First-principles data

Task: estimate the HSE06 result for Sc on Hf's site next to Zr on Hf's site in monoclinic HfO2 (P21/c) (charge 0, spin 1/2, about C1 symmetry, nucleus: Sc with 7 O at 2.06 to 2.33 Å, part of the defect, 2.19 Å from the atom with the most spin) (remark: transition-metal guests' couplings missed their lab check).
Answer: Fermi contact hyperfine coupling of ⁴⁵Sc -11.7 MHz and ⁴⁵Sc dipolar hyperfine coupling constant T (A∥ = a_iso + 2T) -0.29 MHz

Q: What does DD-PBE0 on HSE06 geometries give for Nb at the Zr position next to Sc at the Zr position (Nb_Zr–Sc_Zr) in monoclinic ZrO2 (charge -1, spin 1/2, about C1 symmetry, nucleus: Sc with 7 O at 2.07 to 2.32 Å, part of the defect, 3.87 Å from the atom with the most spin) (remark: transition-metal guests' couplings missed their lab check)?
A: The Fermi contact hyperfine coupling of ⁴⁵Sc is 3.97 MHz and the ⁴⁵Sc dipolar hyperfine coupling constant T (A∥ = a_iso + 2T) is 0.74 MHz.

Q: What does PBEsol on HSE06 geometries give for Sc at the Al position next to Ti at the Al position (Sc_Al–Ti_Al) in AlN (charge -1, spin 1, about Cs symmetry, nucleus: Sc with 4 N at 2.05 to 2.09 Å, part of the defect, 2.85 Å from the atom with the most spin) (remark: transition-metal guests' couplings missed their lab check; the orbital term is left out, and may be large)?
A: The Fermi contact hyperfine coupling of ⁴⁵Sc is -6.50 MHz and the ⁴⁵Sc dipolar hyperfine coupling constant T (A∥ = a_iso + 2T) is 4.54 MHz.